Simulation summary

hafnon (hafnium orthosilicate), vanadium incorporated on the Si sublattice by DD-RSH-CAM (remark: this method missed its lab check on levels) → FWHM at 300 K of the luminescence from hole capture by a centre of charge -1 0.84 eV
vitreous GeS2, reaction S-S + NH3 → S-NH2 + H-S of one molecule with one S-S bond, at one 2.06 Å bond picked as typical, with the attacked S bonded to 1 S and 1 Ge, and the leaving S to 1 S and 1 Ge at an angle of 94° to the bond, in the product by r2SCAN+rVV10 (remark: a learned potential made the glass) → Bader charge on the attacked S atom 0.06 e, net atomic charge of the leaving S from Bader analysis -0.34 e, q_Bader(N of the molecule) -1.22 e, net atomic charge of the transferred H from Bader analysis 0.01 e
nickel disilicide in Fm-3m, fluorite-type structure, in shear on (001) along [110], other stresses relaxed by r²SCAN → minimum acoustic wave modulus ρv_min² (24.5% shear strain) 16.8 GPa
pristine Pd(111), ordered monolayer of the thiol C8H18S (R-SH → RS* + ½ H2, R = octyl) by rev-vdW-DF2 (remark: not checked against measurements; r2SCAN+rVV10's magnetism here may be an artefact; a small difference, which magnifies errors) → incremental reaction energy per added molecule (3.81 → 4.36 nm⁻², negative if exothermic) -1.5 eV, incremental reaction energy per added molecule (4.36 → 5.09 nm⁻², negative if exothermic) -1.1 eV